Q: What does DFT-r2SCAN give for Au2 O4 P1 Rb1 in I-42d?
A: The clamped-ion dielectric permittivity ε(∞) is 2.21, the lowest optical phonon frequency ω_opt(Γ) is 6 cm-1 and the maximum phonon frequency ω_max at Γ (with NAC) is 1067 cm-1.

Task: estimate the DFT-r2SCAN result for CaSi(BO3)2 in R-3.
Answer: clamped-ion dielectric permittivity ε(∞) 2.97, lowest optical phonon frequency ω_opt(Γ) 196 cm-1 and maximum phonon frequency ω_max at Γ (with NAC) 1441 cm-1

Q: What does r2SCAN0 give for Al2 Cs4 O6 in C2/m?
A: The clamped-ion dielectric permittivity ε(∞) is 2.68, the lowest optical phonon frequency ω_opt(Γ) is -10 cm-1 and the maximum phonon frequency ω_max at Γ (with NAC) is 949 cm-1.

Task: estimate the HSEsol result for B1 MgTe.
Answer: clamped-ion dielectric permittivity ε(∞) 7.71, lowest optical phonon frequency ω_opt(Γ) 152 cm-1 and maximum phonon frequency ω_max at Γ (with NAC) 259 cm-1

Task: estimate the DFT-r2SCAN result for Ge10 La8 O13 Si8 in P-3m1.
Answer: clamped-ion dielectric permittivity ε(∞) 8.33, lowest optical phonon frequency ω_opt(Γ) 21 cm-1 and maximum phonon frequency ω_max at Γ (with NAC) 927 cm-1

Q: What does DFT-r2SCAN give for Br1 Ca1 Cs1 I3 Na1 in Pnma?
A: The clamped-ion dielectric permittivity ε(∞) is 3.08, the lowest optical phonon frequency ω_opt(Γ) is 18 cm-1 and the maximum phonon frequency ω_max at Γ (with NAC) is 213 cm-1.

Task: estimate the DFT-r2SCAN result for MgSi2O5 in Cmme.
Answer: clamped-ion dielectric permittivity ε(∞) 2.19, lowest optical phonon frequency ω_opt(Γ) 30 cm-1 and maximum phonon frequency ω_max at Γ (with NAC) 1221 cm-1

Task: estimate the HSEsol result for Ba3 O1 Si1 in P6_3/m.
Answer: clamped-ion dielectric permittivity ε(∞) 11.50, lowest optical phonon frequency ω_opt(Γ) 55 cm-1, maximum phonon frequency ω_max at Γ (with NAC) 379 cm-1 and mean wavenumber of the polar vibrational modes 122 cm-1

Task: estimate the r2SCANh result for C2 F1 Ga1 Mg1 N4 in P-1.
Answer: clamped-ion dielectric permittivity ε(∞) 3.17, lowest optical phonon frequency ω_opt(Γ) 130 cm-1 and maximum phonon frequency ω_max at Γ (with NAC) 2322 cm-1

Q: What does DFT-r2SCAN give for Bi1 Ga1 O3 in Cm?
A: The clamped-ion dielectric permittivity ε(∞) is 5.07, the lowest optical phonon frequency ω_opt(Γ) is 89 cm-1, the maximum phonon frequency ω_max at Γ (with NAC) is 698 cm-1 and the mean wavenumber of the polar vibrational modes is 112 cm-1.

Q: What does DFT-r2SCAN give for TaOBr3 in I4/mmm?
A: The clamped-ion dielectric permittivity ε(∞) is 3.28, the lowest optical phonon frequency ω_opt(Γ) is 5 cm-1, the maximum phonon frequency ω_max at Γ (with NAC) is 897 cm-1 and the mean wavenumber of the polar vibrational modes is 94 cm-1.

In experiments on Lu2 O3 (Ia-3), the electronic permittivity is 4.
Q: What does PBE0 give for Lu2 O3 in C2/m?
A: The clamped-ion dielectric permittivity ε(∞) is 3.65, the lowest optical phonon frequency ω_opt(Γ) is 55 cm-1 and the maximum phonon frequency ω_max at Γ (with NAC) is 692 cm-1.

Q: What does DFT-r2SCAN give for AcGaN2 in P212121?
A: The clamped-ion dielectric permittivity ε(∞) is 7.30, the lowest optical phonon frequency ω_opt(Γ) is 32 cm-1, the maximum phonon frequency ω_max at Γ (with NAC) is 634 cm-1 and the mean wavenumber of the polar vibrational modes is 185 cm-1.

Task: estimate the DFT-PBEsol result for Al4 Na2 O7 in P-1.
Answer: clamped-ion dielectric permittivity ε(∞) 3.00, lowest optical phonon frequency ω_opt(Γ) 71 cm-1 and polar coupling factor 1/ε(∞) − 1/ε(0) 0.264

As measured, Ta2O5 (phase not stated) has an electronic permittivity of 4.84 (refractive index squared).
Task: estimate the r2SCANh result for B-Ta2O5 in C2/c.
Answer: clamped-ion dielectric permittivity ε(∞) 4.86, lowest optical phonon frequency ω_opt(Γ) 87 cm-1 and maximum phonon frequency ω_max at Γ (with NAC) 1003 cm-1

Q: What does HSE06, on the structure from r2SCAN+U give for TiV2O6 in P42/mnm?
A: The clamped-ion dielectric permittivity ε(∞) is 7.14.

Task: estimate the DFT-r2SCAN result for C6 Ge1 Hf1 in P6_3mc.
Answer: clamped-ion dielectric permittivity ε(∞) 6.69, lowest optical phonon frequency ω_opt(Γ) 50 cm-1, maximum phonon frequency ω_max at Γ (with NAC) 1989 cm-1 and mean wavenumber of the polar vibrational modes 192 cm-1

Task: estimate the DFT-r2SCAN result for C1 Li2 N2 in R-3.
Answer: clamped-ion dielectric permittivity ε(∞) 2.25, wavenumber of the softest optical phonon 55 cm-1, maximum phonon frequency ω_max at Γ (with NAC) 2168 cm-1 and polar coupling factor 1/ε(∞) − 1/ε(0) 0.190

Task: estimate the DFT-r2SCAN result for Rb2As3 in Fmmm.
Answer: clamped-ion dielectric permittivity ε(∞) 5.22

Task: estimate the DFT-r2SCAN result for Ba1 Bi2 O4 in C2/m.
Answer: clamped-ion dielectric permittivity ε(∞) 4.69

Q: What does DFT-r2SCAN give for LaGaN2 in Pna21?
A: The clamped-ion dielectric permittivity ε(∞) is 6.76, the lowest optical phonon frequency ω_opt(Γ) is 57 cm-1, the maximum phonon frequency ω_max at Γ (with NAC) is 679 cm-1 and the mean wavenumber of the polar vibrational modes is 221 cm-1.

Q: What does r2SCANh give for Au2 Lu1 S2 Sc1 Se2 in Pmc2_1?
A: The clamped-ion dielectric permittivity ε(∞) is 7.56, the lowest optical phonon frequency ω_opt(Γ) is 33 cm-1 and the maximum phonon frequency ω_max at Γ (with NAC) is 365 cm-1.

Q: What does DFT-r2SCAN give for Zn(OH)2·H2O in P1?
A: The clamped-ion dielectric permittivity ε(∞) is 2.39, the lowest optical phonon frequency ω_opt(Γ) is 76 cm-1, the maximum phonon frequency ω_max at Γ (with NAC) is 3748 cm-1 and the mean wavenumber of the polar vibrational modes is 209 cm-1.

Q: What does B3LYP give for O4 Pb2 Si1 in P2_1/c?
A: The clamped-ion dielectric permittivity ε(∞) is 4.04, the lowest optical phonon frequency ω_opt(Γ) is -25 cm-1 and the maximum phonon frequency ω_max at Γ (with NAC) is 934 cm-1.